Crystal, Symmetry, System, Method, Remark, Total energy with respect to the P3m1 configuration with 25% unlike-atom pairs [meV/atom]
ordered Ga0.375Al0.625N, No. 156, P3m1 order with 38% unlike pairs, DFT-LDA, doubtful: it includes the strain energy of another functional's geometry, 0.272